DFT results

RPBE-D3//r2SCAN+rVV10 gives trisilylamine adsorbed on Si(100)-(2×1), with one F on each dimer atom (coverage 0.85 per nm², reacted: split into Si3NH8F (with F from the surface, unbound) and H (on Si), 1 Si-H bond opened) (remark: not checked against measurements; other products may be lower) an adsorption energy with surface reaction, referenced to the gas-phase molecule (exothermic negative) of -0.97 eV.
HSE06//r2SCAN+rVV10 gives the removal of one surface atom as SiF4(g) on structurally rearranged amorphous SiO₂ carrying free OH groups after adsorbing 4.1 HF molecules per square nanometer (surface unit cell of 1.45 nm²) (remark: not checked against measurements; a rebuilt layer, which a real surface needn't reach; an upper bound; one patch of a glass that a learned potential made) a removal energy at the easiest site found, with any ligands taken from the surface of 6.11 eV.